First-principles data

Crystal	Space group	Theory	Lattice parameter a [Å]	Lattice parameter c [Å]	Density [g cm⁻³]	avg. NN distance rNN [Å]
ordered Hf₀.₂₅Zr₀.₂₅Ti₀.₅O₂	P4̄2m	HSE06	4.910	5.170	6.574	1.969